Computed values

Compound	Symmetry	System	Method	Remark	Result
(0001) surface of ruthenium with every fcc hollow occupied by one hydrogen atom	-	surface Ru atom (bonded to 2 H and 9 Ru, and to F of the adsorbate; level with the adsorbate-free surface's top heavy atom; one of 3 alike) beside reacted XeF2 (split into Xe (with no bond to the surface), F (on Ru) and HF (with H from the slab, with no bond to the surface)), surface coverage 0.99 nm⁻²	r2SCAN on r2SCAN+rVV10 geometries	other products may be lower	Bader charge on Ru in the ground state 0.29 e; q_Bader(Ru) with the core hole (hole charge included) -0.03 e
Nb	Im3̄m	Ru diffusing interstitially	DFT (r2SCAN)	-	QB(Ru, TS) from Bader charge analysis -1.43 e; transition-state ruthenium magnetic moment 0.0 Bohr magnetons; saddle-point relaxation volume 22.9 Å3; d_min(Ru-Nb) at the TS 2.31 angstrom